First-principles data

| Crystal | System | Functional | Remark | Result |
|---|---|---|---|---|
| zinc blende Al0.67Sc0.33N with Lu on 12.5% of the cation sites | stress-free, one quasi-random Al26Sc16Lu6N48 cell | r2SCAN+rVV10 | not checked against measurements | energy relative to the wurtzite phase 146.2 meV per formula unit |
| wurtzite AlN with Zn on 16.7% of the cation sites and Si on 16.7% of the cation sites | (0001) film at +1% biaxial strain, one quasi-random Al32Zn8Si8N48 cell | DFT (LDA) | not checked against measurements | lattice constant a 3.110 Å; lattice constant c 4.938 Å |
| hydroxylated (-111) face of monoclinic-phase HfO2 bearing 2.3 terminal and 2.3 bridging OH groups per square nanometer | Hf atom (in C3H9HfO3; bonded to 3 O, and to 2 O of the surface) of the adsorbed product of the step O-H* + Hf(OMe)4 → O-Hf(OMe)3* + MeOH, at a coverage of 0.76/nm² | HSE06 ΔSCF on r2SCAN+rVV10 geometries | not checked against measurements; the product may have lower forms; less sure for a transition metal in a compound | core-level Hf 4f7/2 binding-energy shift (relative to Hf bonded to 4 O in gaseous Hf(OMe)4) -0.23 eV |
| Si(nPr)(OMe)3 adsorbed on Si(100)-(2×1), with one Cl on each dimer atom | coverage 0.42 per nm², intact | r2SCAN+rVV10 | not checked against measurements | adsorption energy (negative if bound) -0.49 eV |
| gadolinium- and silicon-doped Pca2_1 Hf0.5Zr0.5O2 with the two dopants on 6.25% and 3.12% of the cation sites respectively and 1.56% of the O sites vacant for charge compensation | zero stress, one Zr15Hf14Gd2SiO63 SQS supercell, coherent switching path through the t-phase | HSE06 on r2SCAN+rVV10 geometries | 4f levels left out | computed band gap (at the transition state) 5.15 eV |
| amorphous ternary oxide containing indium and gallium in a mole ratio of 1 to 5 | Ga atom (bonded to 4 O; 1.72 Å from the defect) at an O vacancy (charge +2; the missing O was bonded to 3 Ga; nearest metals Ga at 1.7 Å, Ga at 2.1 Å, Ga at 2.2 Å, Ga at 2.4 Å and Ga at 3.2 Å) | DFT-r2SCAN | not checked against measurements; a learned potential made the glass; without the cell's charged background, about 0.2 eV higher per unit of positive charge; with the core hole its sign may differ | initial-state Ga 1s binding-energy shift (relative to its element's mean in the defect-free film) 0.16 eV; initial-state Ga 1s binding-energy shift (relative to the same atom without the defect) 0.06 eV |
| Al2O3 on InAs(001) with In termination | Al atom (bonded to 4 O at 1.71 to 1.85 Å; 4.4 Å into the amorphous Al2O3 from the interface) in a stack | PBEsol ΔSCF on HSE06 geometries | atoms' shifts narrowly missed their lab check; one small model of the interface; the frozen core made Al's shifts 12% off in test molecules | core-level Al 2p binding-energy shift (relative to the mean line inside the amorphous Al2O3) 0.37 eV; initial-state part of the Al 2p shift (relative to the mean line inside the amorphous Al2O3) 0.36 eV; final-state (screening) part of the Al 2p shift (relative to the mean line inside the amorphous Al2O3) 0.01 eV |
| bare germanium (001) wafer surface, 2×1 reconstructed | reaction AsH3(g) → AsH2* + H* (dissociative adsorption; AsH2 goes to the Ge atom and H to the Sn atom) at neighbouring atoms of two dimers in one row (bare Ge and bare Sn), surface cell area 2.56 nm² | r2SCAN+rVV10 | - | As-Ge distance at the transition state (a bond that the reaction forms) 2.45 Å; H-Sn distance at the transition state (a bond that the reaction forms) 1.97 Å; As-H distance at the transition state (a bond that the reaction breaks) 1.88 Å; lower bound on the transition state's imaginary frequency 731 cm-1 |
| monoclinic Ga2O3 | point defect O_i, ground-state structure at each charge state q | DFT-r2SCAN | not checked against measurements | relaxation volume (charge 0) 8.8 Å³; slope of the formation energy with tensile biaxial strain in the (001) plane (charge 0) -141 meV/%; slope of the formation energy with tensile strain under uniaxial stress along [100] (charge 0) 3 meV/% |
| amorphous-phase InGaZnO4 | O atom (neighbours Ga at 1.80 Å (which has 4 O), Ga at 1.88 Å (5 O), Zn at 1.92 Å (5 O)), quenched, defect-free, sample ID 1, 1 eV broadening applied, energy calibrant: measured ZnO peak | LAK with a full core hole on r2SCAN geometries | not checked against measurements; a learned potential made the glass | peak cross-section of the O K-edge absorption (1st of 4 peaks) 0.92 Mb; peak cross-section of the O K-edge absorption (2nd of 4 peaks) 1.00 Mb; peak cross-section of the O K-edge absorption (3rd of 4 peaks) 0.74 Mb; peak cross-section of the O K-edge absorption (4th of 4 peaks) 0.39 Mb |
| single W adatom on Mo(110) with Ni in a quarter of its top layer | - | transition-state theory on PBEsol with r2SCAN+rVV10's prefactor | not checked against measurements; the added element's arrangement is assumed | rate per path of hopping in the easiest direction (25 °C) 1.8e-10 s⁻¹; rate per path of hopping in the easiest direction (100 °C) 5.2e-06 s⁻¹; rate per path of hopping in the easiest direction (250 °C) 0.61 s⁻¹; rate per path of hopping in the easiest direction (400 °C) 400 s⁻¹ |
| bare Ru(0001) | reaction HfCp(NMe2)3 → Hf(C5H5)(NMe2)2* + NMe2* (HfCp(NMe2)3 = (cyclopentadienyl)tris(dimethylamido)hafnium) at a full inhibitor layer of acetylacetone (enol) (bound by Hacac → C5H7O2* + ½ H2; 2.5 per nm²), 1.57 nm² cell | optB88-vdW//r2SCAN+rVV10 | not checked against measurements; an unconfirmed saddle; the inhibitors move aside, over an unknown barrier | transition-state energy (relative to the separated reactants) 1.62 eV; activation barrier (from the adsorbed state) 2.83 eV; shift of the transition-state energy by the inhibitor (inhibited less uninhibited surface, each at its best site) 3.33 eV |
| methylated amorphous SiO2 (a model of SiOCH), with 2.8 Si-CH3 and 1.4 OH per nm², carrying the product of C-H* + RuO4 → C-(RuO4·H)* | reaction RuO2(OH)(μ-O)* + H2 → (RuO2(OH)(μ-O)·H2)* (with its H-H bond parted), 1.45 nm² surface unit cell | r2SCAN+rVV10 | not checked against measurements; a higher saddle may lie on the way; a spin crossing wasn't calculated; one patch of a glass that a learned potential made; the path was followed in a higher electronic state; the slab may have a lower form | activation barrier (from the adsorbed state) 1.30 eV; transition-state energy (relative to the separated reactants) 1.22 eV |
| amorphous Si3N4 with 4.3 NH2 and 4.3 NH per nm² | reaction NH2* + butanal → N=C4H8* + H2O, 1.16 nm² cell | optB88-vdW//r2SCAN+rVV10 | not checked against measurements; its edge-sharing tetrahedra may be unusually reactive; one patch of a glass that a learned potential made; the slab has a lower form | reaction energy (from the separated reactants to the adsorbed products) -0.54 eV; reaction energy (from the separated reactants to the separated products) 0.04 eV; desorption energy of the gaseous product 0.58 eV |
| B2H6 on 1 ML OH-capped 4H-SiC(0001) (one OH atop each top Si) | molecularly adsorbed at 1.02 per nm² | r2SCAN+rVV10 | an idealized termination | net Bader charge on the adsorbate 0.00 e; vacuum level shift on adsorption 0.03 eV |
| H-transfer step from adsorbed COOH to the Pt(111) surface, COOH* → CO2* + H* | - | harmonic transition-state theory on r2SCAN+rVV10//rev-vdW-DF2 | the same calculation in rev-vdW-DF2 missed its lab check on barriers | log10 of the forward rate constant in s⁻¹ (200 °C) 5.9; log10 of the forward rate constant in s⁻¹ (300 °C) 7.3; log10 of the forward rate constant in s⁻¹ (400 °C) 8.3; log10 of the backward rate constant in s⁻¹ (300 °C, per site at unit coverages) 4.5 |
| amorphous Al2O3 with 7.2 F per nm² | reaction Al* + TMEDA(g) → Al(TMEDA)* (TMEDA = tetramethylethylenediamine) at a top Al atom (originally bonded to 2 O and 2 F), 1.11 nm² cell | ωB97M-V//r2SCAN+rVV10 | not checked against measurements; one patch of a glass that a learned potential made; the surface is metastable, as it has a lower form | reaction energy of the ligand's uptake -2.31 eV |
| bare W(110) | reaction MoO2(acac)2 → C10H13MoO6* + H* (by C-H scission; MoO2(acac)2 = bis(acetylacetonato)dioxomolybdenum), 1.48 nm² cell | r2SCAN+rVV10 | this method missed its lab check on barriers; other bonds change too | transition-state energy (relative to the separated reactants) -6.31 eV; largest barrier from a minimum on the path itself 0.27 eV |
| the gas-phase dissociative ionization e⁻ + Mg(NEt2)(OH) → Mg(OH) + NEt2⁺ (rearranged) + 2 e⁻ | - | ωB97M-V//ωB97X-D3(BJ) | not checked against measurements | thermochemical threshold energy at 0 K 8.14 eV |
| Ir(111)-(2×2)-O (θ = 1/4, fcc sites) | C atom (bonded to 3 H and N; C-N 1.46 Å; one of 2 alike) of intact adsorbed SiMe2(NMe2)2, at a coverage of 0.98/nm² | RPBE ΔSCF on r2SCAN+rVV10 geometries | not checked against measurements | core-level C 1s binding-energy shift (relative to C bonded to 3 H and N in gaseous SiMe2(NMe2)2, after adding the adsorbate-free surface's work function) -0.04 eV |
| interstitial O in a stack of amorphous Al2O3 between Mo(110) electrodes with 6.2 more O per nm² | interface 1, 6.2 Å from the electrode's outermost plane, within the amorphous Al2O3, 8.9×10¹³ per cm² | DFT-r2SCAN | one site in one model; includes a wider rearrangement of the stack; a lone defect's would differ; only one void was searched; not checked against measurements | formation energy at the electrode's Fermi level (against O2 molecules) -3.65 eV |
| t-Hf0.5Zr0.5O2 (space group P42/nmc) co-doped with 3.12% Ga and 3.12% Sc on cation sites plus 1.56% compensating V_O per O site | no applied stress, one SQS realization with cell contents Hf15Zr15GaScO63 | r2SCAN+rVV10 | not checked against measurements | computed band gap (counting any defect levels) 4.60 eV |
| the Li-rich antiphase boundary on (1 0 1) with displacement vector 1/2[1 -1 0] in L12 Al3Li | - | RPBE | not checked against measurements | antiphase boundary energy (at the chemical potential of elemental Al) 0.133 J/m² |
| AlCl3 adsorbed on TiN(111), with a full layer of O in the places of the next N, and H on one O in three | coverage 1.08 per nm², intact | rev-vdW-DF2 | not checked against measurements; an idealized termination | adsorption energy (against half a free Al2Cl6 molecule) -1.69 eV |
| dissociative (e,2e) reaction of gas-phase InCl2(NiPr2) leading to neutral InCl(NiPr2) and the Cl⁺ ion | - | ωB97M-V//ωB97X-D3(BJ) | not checked against measurements | thermochemical threshold energy at 0 K 16.85 eV |
| one Sr atom on a freestanding ML h-BN membrane with a single N-site vacancy (V_N) | - | RPBE on r2SCAN+rVV10 geometries | not checked against measurements | barrier to pass through the sheet from where it lands (from above) 5.91 eV; barrier to pass through the sheet from where it lands (from below) 5.91 eV |
| surface reaction SiCH3* + H* → CH4* + Si* on the Ni/Si-terminated NiSi(111) surface | - | rev-vdW-DF2 | this method missed its lab check | activation barrier from the separately adsorbed reactants 2.20 eV |
| MeOH adsorbed on chlorinated rutile TiO2(110), with 2.6 terminal Cl and 2.6 bridging Cl per nm² | coverage 0.87 per nm², intact | r2SCAN+rVV10 | - | net Bader charge on the adsorbate 0.07 e; vacuum level shift on adsorption -0.48 eV |
| gas-phase dissociative ionization e⁻ + Sb(OMe)3 → Sb(OMe)2⁺ + OCH3 + 2 e⁻ | - | B2GP-PLYP-D3(BJ)//ωB97X-D3(BJ) | not checked against measurements | thermochemical threshold energy at 0 K 10.15 eV |
| W-terminated WC-type WC(0001) / fcc Cu(111) junction | lower crystal first, 3:4 ratio of surface cells, max. strain 0.1%, 30° between close-packed directions of adjacent crystals | PBEsol + SOC + Landauer transport | the same calculation in r2SCAN missed its lab check on sharp joins of pure metals; an idealized interface | specific resistance 12.8 fΩ m²; mean electron reflection probability (incident from the lower WC) 71.3 %; mean electron reflection probability (incident from the upper Cu) 94.2 %; Landauer conductance per area 0.06442 ×10¹⁵ S/m² |
| splitting of chemisorbed CH3CH into adsorbed CH2CH and a hydrogen adatom on Al-terminated RuAl(100) | - | r2SCAN+rVV10//rev-vdW-DF2 | the same calculation in rev-vdW-DF2 missed its lab check | activation barrier from the adsorbed reactant 0.93 eV |
| gaseous Ti(NCO)3 | name: tris(isocyanato)titanium | ωB97M-V//ωB97X-D3(BJ) | not checked against measurements | adiabatic electron affinity 2.21 eV |